DFT results

With SOGGA, we obtain for a (110) film of Cr4Al (approx. thickness: 9 Å, orientation: {310} (parent cubic basis), substitution: Mo for outermost Cr) a vacuum work function of 3.64 eV.